First-principles data

## Zr3RuAl3Sn2 in P-62m
DFT-PBEsol results
ρ(300 K): 84.6 μΩ-cm